Computed values

## HgInPSe (R3m), temperature: 300, mass of: Hg, mass: 114.8
Boltzmann equation in the hybrid HSE06, with Hg's mass set to 114.8 results
direction-averaged lattice thermal conductivity κ$_{lat}$ at room temperature from the HSE06 phonon BTE with one element's atomic mass altered: 3.65 W/m·K
phonon thermal conductivity κ$_{ph}$ in the best heat-conducting direction at room temperature from HSE06 Boltzmann transport, with the mass of one atomic species altered: 4.00 W/m·K
lattice thermal conductivity along the least conductive direction at room temperature (BTE, HSE06, atomic mass of one element changed): 2.95 W/m·K
lattice thermal conductivity anisotropy ratio κ$_{max}$/κ$_{min}$ at room temperature (BTE, HSE06, one element's mass changed): 1.36
isotopically pure κ$_{lat}$ at room temperature (orientational average, phonon BTE, HSE06, mass substitution on one element): 3.66 W/m·K
average fractional linewidth Γ/ω at room temperature from the HSE06 phonon BTE with a fictitious mass for one atomic species: 3.28 %

## O$_{12}$P$_{4}$Sn (Pbcn)
HSE06, on the structure from r2SCAN results
HSE06 electronic dielectric constant: 2.37

## CuGaTe$_{4}$Zn$_{2}$ (I$\bar{4}$2m)
DD-RSH-CAM with spin-orbit coupling results
calculated band-gap energy: 1.81 eV

## LiMoS$_{2}$ (100) (P$\bar{1}$)
DFT (r2SCAN) results
E$_{surf}$: 0.54 J/m²

## Pd$_{3}$S$_{4}$ (Fd$\bar{3}$m)
DFT (r2SCAN) results
calculated band-gap energy: 0.00 eV

## Pt$_{3}$S$_{6}$SnTl$_{2}$ (P$\bar{3}$m1)
DFT (r2SCAN) results
atomic volume: 23.6 Å³/atom

## LiTaF6 (R-3)
hybrid DFT (HSE06) results
calculated band-gap energy: 8.67 eV

## MgPd$_{3}$Y$_{2}$ (P$\bar{3}$m1)
DFT (r2SCAN) results
atomic volume: 19.8 Å³/atom

## Ga$_{2}$O$_{5}$Ti (P2$_{1}$/c), non-spin-polarized
DFT (r2SCAN) results
ρ: 5.15 g/cm³
cohesive energy (E$_{coh}$): 5.47 eV/atom

## Ga$_{2}$N$_{4}$Sr$_{3}$ (Pnna)
a photodiode's simulation (drift-diffusion, with HSE06's gap and AMSET on r2SCAN's bands) results
bandwidth (BW) as a photodiode: 3.39 GHz
efficiency-bandwidth product: 3.39 GHz
photodiode saturation current density: 379.3 A/cm²
quantum efficiency η at λ = 355 nm: 100 %

## BaO$_{2}$Y$_{2}$ (103) (I4/mmm)
r2SCAN+rVV10 results
electron work function: 2.77 eV

## AlYZn$_{11}$ (010) (Imm2)
DFT (r2SCAN) results
E$_{surf}$: 1.09 J/m²